With r²SCAN, we obtain for ZnPt3Sr2Si4 (space group P-4m2) a resistivity–mean free path product along the worst axis of 27.6 ×10⁻¹⁶ Ω m².